crystal, system, theory, remark, result
amorphous InGaZnO_x (In/Ga/Zn molar ratio 1/1/2), metal with a share of the trapped electrons at interstitial H (charge -1; with two electrons trapped on metals), HSE06 ΔSCF on r2SCAN geometries, not checked against measurements; a learned potential made the glass; some sites may ionize in a larger cell; some sites aren't minima in HSE06; most sites include a lasting rearrangement of the glass; most sites are probably less stable than at charge +1, 1σ scatter in ΔE_B(Ga 2p) over 8 sites where the atom is Ga 0.12 eV
amorphous InGaZnO_x (In/Ga/Zn molar ratio 2/1/2), metal with a share of the trapped electrons at an O vacancy holding one H (charge -1; with two electrons trapped on metals), HSE06 ΔSCF on r2SCAN geometries, not checked against measurements; a learned potential made the glass; most sites may ionize in a larger cell; some sites aren't minima in HSE06; some sites include a lasting rearrangement of the glass; most sites are probably less stable than at charge +1, 1σ scatter in ΔE_B(Ga 2p) over 8 sites where the atom is Ga 0.15 eV; 1σ scatter in ΔE_B(In 3d) over 28 sites where the atom is In 0.25 eV
amorphous In-Ga oxide (In:Ga = 1:2), metal with a share of the trapped electrons at an O vacancy holding one H (charge -1; with two electrons trapped on metals), r2SCAN ΔSCF, not checked against measurements; a learned potential made the glass; some sites aren't minima in HSE06; some sites include a lasting rearrangement of the glass; most sites are probably less stable than at charge +1, 1σ scatter in ΔE_B(Ga 2p) over 17 sites where the atom is Ga 0.23 eV